Simulation summary

| crystal | symmetry | method | states at the Fermi level [per eV per atom] |
|---|---|---|---|
| ScCuAl4 | Cmcm, orthorhombic | DFT (r2SCAN) | 0.35 |